DFT results

a-SiO2 capped with 2.1 trimethylsiloxy and 2.1 OH groups per nm², O atom (in C2HF3O2; bonded to C, and to Si of the surface) of reacted CF3COOH (turned into C3H4F3O2 (with CH3 from the slab, on Si)), coverage 0.69 per nm² / r2SCAN ΔSCF on r2SCAN+rVV10 geometries (remark: not checked against measurements; one small patch, and a learned potential made the glass; the surface is metastable, as it has a lower form; other products may be lower) / O 1s core-level shift (CLS) from the line of O bound to C in gas-phase CF3COOH: -2.37 eV / O 1s BE shift, initial-state part (reference: O bonded to C in gas-phase CF3COOH): -1.13 eV / final-state contribution to the O 1s core-level shift relative to O bonded to C in gas-phase CF3COOH: -1.24 eV
clean hexagonal La2O3(0001), surface O atom (bonded to 4 La; 0.7 Å below the adsorbate-free surface's top heavy atom) beside reacted SiHMe3 (split into C3H9Si (on O) and H (on La)), coverage 0.83 per nm² / HSE06 ΔSCF on r2SCAN+rVV10 geometries (remark: its lab check passed, but had no case like this; the substrate's O line converged slowly; other products may be lower; a little less sure, as it converged slowly) / ΔBE(O 1s) vs. the substrate peak: -0.01 eV